Computed values

| Compound | System | Functional | Remark | Result |
|---|---|---|---|---|
| non-crystalline SiO2 with 4.1 surface OH groups per square nanometer | reaction O-H* + LaCp3 → O-La(C5H5)2* + CpH (LaCp3 = tris(cyclopentadienyl)lanthanum), 1.45 nm² supercell, gas pressure 10 Pa | transition-state theory on ωB97M-V//r²SCAN+rVV10 | not checked against measurements; one patch of a glass that a learned potential made; the slab has a lower form | Arrhenius activation energy of desorption of the gaseous product (250 °C) 0.59 eV; log10 of the rate constant of desorption of the gaseous product in s⁻¹ (250 °C) 11.0 |
| a-Si3N4 with 4.3 NH2/nm² and 4.3 NH/nm² | reaction [C5H7O2]* + Ru(dmbd)(CO)3 → [C5H7O2]Ru(dmbd)(CO)2* + CO (Ru(dmbd)(CO)3 = tricarbonyl(2,3-dimethylbutadiene)ruthenium) at a full inhibitor layer of acetylacetone (enol) (bound by Hacac + NH2* → C5H7O2* + NH3; 3.4 per nm²), 1.16 nm² supercell, gas pressure 10 Pa | transition-state theory on rev-vdW-DF2//r²SCAN+rVV10 | not checked against measurements; its edge-sharing tetrahedra may be unusually reactive; one patch of a glass that a learned potential made; the slab has a lower form; with estimated vibrations | Arrhenius activation energy of desorption of the gaseous product (250 °C) 0.19 eV; log10 of the rate constant of desorption of the gaseous product in s⁻¹ (250 °C) 10.8 |
| amorphous Al2O3 with 7.2 OH per nm² | reaction [C2H5S2]* + MoO2Cl2 → Cl* + [C2H5S2]MoO2Cl at a full inhibitor layer of 1,2-ethanedithiol (bound by ethanedithiol + OH* → C2H5S2* + H2O; 2.7 per nm²), 1.11 nm² cell, gas at 10 Pa | transition-state theory on optB88-vdW//r²SCAN+rVV10 | not checked against measurements; in the adsorbed product the ligand only bridges to the surface; one patch of a glass that a learned potential made; the separated products may be too high; the slab has a lower form; with estimated vibrations | Arrhenius activation energy of desorption of the gaseous product (400 °C) 1.33 eV; log10 of the rate constant of desorption of the gaseous product in s⁻¹ (400 °C) 10.1 |
| non-crystalline HfO2 with 6.7 surface OH groups per square nanometer | reaction O-H* + Hf(NEtMe)4 → O-Hf(NEtMe)3* + HNEtMe (Hf(NEtMe)4 = tetrakis(ethylmethylamido)hafnium) at a full inhibitor layer of bis(dimethylamino)dimethylsilane (bound by SiMe2(NMe2)2 + H* → SiC4H12N* + C2H7N; 1.7 per nm²), 1.19 nm² supercell, gas pressure 10 Pa | transition-state theory on r²SCAN+rVV10 | not checked against measurements; a surface atom is drawn up, over an unknown barrier; one patch of a glass that a learned potential made; with estimated vibrations | Arrhenius activation energy of desorption of the gaseous product (250 °C) 0.43 eV; log10 of the prefactor of desorption of the gaseous product in s⁻¹ (250 °C) 14.9; log10 of the rate constant of desorption of the gaseous product in s⁻¹ (250 °C) 10.8 |